Computed values

rhombohedral Sb2Se3 in R-3m | HSE06 + spin-orbit coupling | Seebeck coefficient at zero doping and 300 K with 1/τ(E) ∝ DOS(E): -163 μV K⁻¹ | Seebeck coefficient at zero doping and 600 K with 1/τ(E) ∝ DOS(E): -112 μV K⁻¹ | Seebeck coefficient at zero doping and 900 K with 1/τ(E) ∝ DOS(E): -95 μV K⁻¹
SnGe2Si in I-42d | r2SCAN + spin-orbit coupling (remark: The undoped crystal's own electrons and holes change the coefficient by 10 μV/K or more up to 10¹⁸ per cm³ at 600 K and up to 10¹⁹ at 900 K, and the second set's often at heavier doping and lower temperature too. Those values, of which some even have their sign reversed, hang on the gap, and on giving electrons and holes the same relaxation time. r2SCAN usually makes a gap too narrow. HSE06 gives these bands a gap of 0.92 eV) | Seebeck coefficient at zero doping and 300 K with 1/τ(E) ∝ DOS(E): 164 μV K⁻¹ | Seebeck coefficient at zero doping and 600 K with 1/τ(E) ∝ DOS(E): 74 μV K⁻¹ | Seebeck coefficient at zero doping and 900 K with 1/τ(E) ∝ DOS(E): 51 μV K⁻¹
Be2Si2As3P in C2 | r2SCAN + spin-orbit coupling | Seebeck coefficient at zero doping and 600 K with 1/τ(E) ∝ DOS(E): -100 μV K⁻¹ | Seebeck coefficient at zero doping and 900 K with 1/τ(E) ∝ DOS(E): -74 μV K⁻¹
β-LaS2 | r2SCAN + spin-orbit coupling (remark: The undoped crystal's own electrons and holes change the coefficient by 10 μV/K or more up to 10¹⁸ per cm³ at 900 K, and the second set's often at heavier doping and lower temperature too. Those values hang on the gap, and on giving electrons and holes the same relaxation time. r2SCAN usually makes a gap too narrow. HSE06 gives these bands a gap of 1.30 eV) | Seebeck coefficient at zero doping and 600 K with 1/τ(E) ∝ DOS(E): -721 μV K⁻¹ | Seebeck coefficient at zero doping and 900 K with 1/τ(E) ∝ DOS(E): -488 μV K⁻¹
MgSr2P2 in Cmc21 | r2SCAN + spin-orbit coupling | Seebeck coefficient at zero doping and 900 K with 1/τ(E) ∝ DOS(E): -830 μV K⁻¹
Bi4Ba8OF2 in I4/mmm | r2SCAN + spin-orbit coupling (remark: The undoped crystal's own electrons and holes change the coefficient by 10 μV/K or more up to 10¹⁹ per cm³ at 300 K, up to 10¹⁹ at 600 K and up to 10²⁰ at 900 K, and the second set's often at heavier doping and lower temperature too. Those values hang on the gap, and on giving electrons and holes the same relaxation time. r2SCAN usually makes a gap too narrow. HSE06 gives these bands a gap of 0.38 eV) | Seebeck coefficient at zero doping and 300 K with 1/τ(E) ∝ DOS(E): 94 μV K⁻¹ | Seebeck coefficient at zero doping and 600 K with 1/τ(E) ∝ DOS(E): 53 μV K⁻¹ | Seebeck coefficient at zero doping and 900 K with 1/τ(E) ∝ DOS(E): 25 μV K⁻¹
TiLa3P5 in P63/mcm | r2SCAN + spin-orbit coupling (remark: The undoped crystal's own electrons and holes change the coefficient by 10 μV/K or more up to 10²¹ per cm³ at 300 K, up to 10²¹ at 600 K and up to 10²¹ at 900 K, and the second set's often at heavier doping and lower temperature too. Those values hang on the overlap, and on giving electrons and holes the same relaxation time. r2SCAN can close a real gap. HSE06 gives these bands no gap) | Seebeck coefficient at zero doping and 300 K with 1/τ(E) ∝ DOS(E): 0 μV K⁻¹ | Seebeck coefficient at zero doping and 600 K with 1/τ(E) ∝ DOS(E): 17 μV K⁻¹ | Seebeck coefficient at zero doping and 900 K with 1/τ(E) ∝ DOS(E): 26 μV K⁻¹
ZnIn2SnP4 in I-42m | HSE06 + spin-orbit coupling | Seebeck coefficient at zero doping and 900 K with 1/τ(E) ∝ DOS(E): -784 μV K⁻¹
ZnCdSeS in R3m | r2SCAN + spin-orbit coupling (remark: The undoped crystal's own electrons and holes change the coefficient by 10 μV/K or more up to 10¹⁸ per cm³ at 900 K, and the second set's often at heavier doping and lower temperature too. Those values hang on the gap, and on giving electrons and holes the same relaxation time. r2SCAN usually makes a gap too narrow. HSE06 gives these bands a gap of 1.49 eV) | Seebeck coefficient at zero doping and 600 K with 1/τ(E) ∝ DOS(E): -839 μV K⁻¹ | Seebeck coefficient at zero doping and 900 K with 1/τ(E) ∝ DOS(E): -566 μV K⁻¹
Pt5InP in P4/mmm | HSE06 + spin-orbit coupling | Seebeck coefficient at zero doping and 300 K with 1/τ(E) ∝ DOS(E): 4 μV K⁻¹ | Seebeck coefficient at zero doping and 600 K with 1/τ(E) ∝ DOS(E): 4 μV K⁻¹ | Seebeck coefficient at zero doping and 900 K with 1/τ(E) ∝ DOS(E): 5 μV K⁻¹
AgNbO(SeO3)2 in Cmcm | r2SCAN + spin-orbit coupling (remark: The holes are so heavy that they may hop rather than move in bands, which the calculation assumes) | Seebeck coefficient at zero doping and 900 K with 1/τ(E) ∝ DOS(E): -958 μV K⁻¹
SrNbO2N in Ima2 | HSE06 + spin-orbit coupling | Seebeck coefficient at zero doping and 900 K with 1/τ(E) ∝ DOS(E): -553 μV K⁻¹